{"formula": "aqueous cleavage of the Si-P bond of SiF3-PH2 (a cluster model of phosphorus-doped silicon) by HF", "case": "extra explicit waters: 3, etchant: 1 M, mechanism: associative", "xc": "ωB97M-V/C-PCM//B3LYP-D4", "remark": "this method missed its lab check; the change with temperature is unreliable", "lg(k/s⁻¹) per bond from Eyring theory at 80 °C and c(etchant) = 1 mol/L": 5.1}
{"formula": "the aqueous cleavage of the Si-Cl bond of Si(SiH3)3-Cl (a cluster model of silicon after a halogen's etch) by HF", "case": "3 further explicit waters, etchant at 1 mol/L, associative path", "xc": "r2SCAN-D4/SMD//B3LYP-D4", "remark": "this method missed its lab check; the change with temperature is unreliable; a lower path may exist", "lg(k/s⁻¹) per bond from Eyring theory at 80 °C and c(etchant) = 1 mol/L": 7.3}
{"formula": "aqueous cleavage of the Ge-Ge bond of Ge(OGeH3)2(GeH3)-GeH3 (a cluster model of germanium under its native oxide) by HF2⁻", "case": "1 M etchant, +3 explicit H2O, direct reaction, no adduct formed", "xc": "PBE0-D3(BJ)/SMD//B3LYP-D4", "remark": "this method missed its lab check; the change with temperature is unreliable; ωB97M-V's barriers for Ge and SiGe are far above those from measured etch rates", "lg(k/s⁻¹) per bond from Eyring theory at 80 °C and c(etchant) = 1 mol/L": -7.3}
{"formula": "Al–O bond-breaking reaction of the Al2O3 model cluster Al(OH)2(H2O)-OAl(OH)2(H2O) with HO2⁻ (O–O bond retained) in water", "case": "1 M etchant, 3 more waters treated explicitly, bond from the metal to the incoming group forms first", "xc": "ωB97M-V/C-PCM//B3LYP-D4", "remark": "this method missed its lab check; the change with temperature is unreliable; the metal has fewer neighbors than in many solids, so may react far more easily than its film; the metal may hold too few waters; ωB97M-V's barriers on metals are below measured ones; forms with a further bridge, which can be much lower, were left out", "lg(k/s⁻¹) per bond from Eyring theory at 80 °C and c(etchant) = 1 mol/L": 6.3}